DFT results

Calculations on the band of the rock of CH2 bonded to two C (the 4th highest in wavenumber of 5 such; one mode per cell) at the reacting site after the step O-H* + Ir(EtCp)(cod) → O-Ir(cod)* + EtCpH (cod = 1,5-cyclooctadiene) on (101)-oriented alpha-cristobalite SiO₂ with 4.9 Q3 Si-OH surface sites per nm² (A_cell = 1.6 nm²) with r2SCAN+rVV10 (remark: not checked against measurements; the product may have lower forms) yield an infrared intensity per cell for polarization perpendicular to the surface of 0.1 km/mol.